Simulation summary

Ga7N3Sb3As in P1 was studied in r2SCAN, where its ΔH_mix relative to Ga7N3As4 (R3) and Ga7N3Sb4 (R3) equals 13.53 meV atom⁻¹. As2 Ga7 N3 Sb2 in P1 was studied in optB88-vdW (remark: doubtful: it includes the strain energy of another functional's geometry), where its ΔH_mix relative to Ga7N3As4 (R3) and Ga7N3Sb4 (R3) equals 16.56 meV atom⁻¹.